Na3Hg6Sn4F23 (C2)
functional: an independent-particle absorption spectrum (r2SCAN, shifted to HSE06's gap)
refractive-index anisotropy at 589 nm: 0.659
index of refraction n for 589 nm light: 1.88
calculated energy of the absorption threshold above the fundamental gap: 0.17 eV

TlAlO2 (R32, rhombohedral)
functional: HSE06 hybrid DFT
E_f: -2.16 eV per atom